* the reaction Ru(dmpd)2* → Ru(dmpd)* + dmpd* on Ru(10-15) precovered with 5.9 NH per nm², 1.69 nm² cell, dmpd: 2,4-dimethylpentadienyl: harmonic transition-state theory on RPBE//rev-vdW-DF2 (remark: the layer rearranges into a higher form than its reference, and a lower one may exist; the search may have missed a lower arrangement of the layer; may be too fast, as any rise to the separated fragments isn't counted; DFT didn't follow the whole path) log₁₀ of the reaction probability per gas-surface collision at 300 °C, without blocking by the layer -20.7
* reaction chd* → cyclo[CH2CHCHCHCHCH]* + H* on Mo(110) precovered with 2.3 (Cp) per nm², 1.75 nm² cell, chd: 1,3-cyclohexadiene: harmonic transition-state theory on optB88-vdW//rev-vdW-DF2 (remark: the same calculation in rev-vdW-DF2 missed its lab check on clean surfaces' barriers; any barrier to entering the layer is left out; may be too fast, as any rise to the separated fragments isn't counted) log₁₀ of the reaction probability per gas-surface collision at 300 °C, without blocking by the layer 0.0